Computed values

Crystal  Case  Theory  Remark  Result
a-In-Zn-O (cation ratio In:Zn = 1:3)  Zn atom (bonded to 3 O; to 4 O without the defect; 2.60 Å from the defect) at an O vacancy (charge +2; the missing O was bonded to 1 In and 3 Zn; nearest metals Zn at 2.2 Å, Zn at 2.2 Å, In at 2.6 Å, Zn at 2.6 Å and Zn at 3.5 Å)  LAK on r2SCAN geometries  such values missed their lab check; a learned potential made the glass  ⁶⁷Zn quadrupolar coupling constant C_Q 54.2 MHz
amorphous In-Ga-Zn-O (In:Ga:Zn = 1:3:6)  Zn atom (bonded to 4 O; 2.02 Å from the defect) at an O vacancy holding one H (charge +1; as H on metal; the missing O was bonded to 1 Ga and 3 Zn; nearest metals Ga at 1.7 Å, Zn at 2.0 Å, Zn at 2.1 Å, Zn at 2.6 Å and Zn at 3.4 Å)  r²SCAN  such values missed their lab check; a learned potential made the glass  ⁶⁷Zn quadrupolar coupling constant C_Q 33.4 MHz; η (EFG) 0.25
amorphous In-Ga-Zn-O (In:Ga:Zn = 5:1:6)  Zn atom (bonded to 4 O at 1.93 to 2.03 Å), quenched structure 7, no defects  r2SCAN with semicore states  such values missed their lab check; a learned potential made the glass  ⁶⁷Zn quadrupolar coupling constant C_Q 23.8 MHz
a-In-Zn-O (cation ratio In:Zn = 2:1)  Zn atom (bonded to 4 O; 3.76 Å from the defect) at an O vacancy with one H 2.5 Å away (charge -1; as H on metal; the missing O was bonded to 4 In; the metals nearest to the vacant site are In at 1.6 Å, In at 1.9 Å, In at 2.4 Å, In at 2.6 Å and Zn at 3.6 Å)  r²SCAN  such values missed their lab check; a learned potential made the glass; it may ionize in a larger cell; metals trap two of the electrons, and in HSE06 such forms are almost never as stable as charge +1  ⁶⁷Zn quadrupolar coupling constant C_Q 24.5 MHz; η (EFG) 0.15
a-Ga-Zn-O (cation ratio Ga:Zn = 1:1)  Zn atom (with a share of the trapped electrons; neighbours O at 1.95, 1.96 and 2.50 Å; nearest metal Ga at 2.34 Å; 2.27 Å from the defect) at interstitial H (charge -1; as a hydroxyl; nearest metals Zn at 2.2 Å, Zn at 2.3 Å, Zn at 2.4 Å, Zn at 2.5 Å and Zn at 2.8 Å)  LAK on r2SCAN geometries  such values missed their lab check; a learned potential made the glass; metals trap two of the electrons; includes a lasting rearrangement of the glass  ⁶⁷Zn quadrupolar coupling constant C_Q 44.1 MHz; η (EFG) 0.48
amorphous In-Ga-Zn-O (In:Ga:Zn = 2:1:3)  Zn atom (bonded to 4 O; to 5 O without the defect; 2.53 Å from the defect) at an O vacancy holding one H (charge -1; as H on metal; the missing O was bonded to 2 In, 1 Ga and 1 Zn; nearest metals In at 2.0 Å, In at 2.2 Å, Zn at 2.5 Å, Ga at 3.0 Å and Zn at 3.1 Å)  HSE06 on r2SCAN geometries  such values missed their lab check; a learned potential made the glass; metals trap two of the electrons, and in HSE06 such forms are almost never as stable as charge +1  ⁶⁷Zn quadrupolar coupling constant C_Q -35.8 MHz
amorphous In-Ga-Zn-O (In:Ga:Zn = 1:1:2)  Zn atom (bonded to 4 O; 3.67 Å from the defect) at interstitial H (charge +1; as a hydroxyl; nearest metals Zn at 2.3 Å, Zn at 2.4 Å, Ga at 2.8 Å, Zn at 3.1 Å and Ga at 3.2 Å)  LAK on r2SCAN geometries  such values missed their lab check; a learned potential made the glass  ⁶⁷Zn quadrupolar coupling constant C_Q 30.7 MHz
amorphous In-Ga-Zn-O (In:Ga:Zn = 1:1:4)  Zn atom (bonded to 4 O at 1.95 to 2.05 Å) (the highest in coupling of 3 such), quenched structure 5, no defects  LAK on r2SCAN geometries  such values missed their lab check; a learned potential made the glass  ⁶⁷Zn quadrupolar coupling constant C_Q 18.3 MHz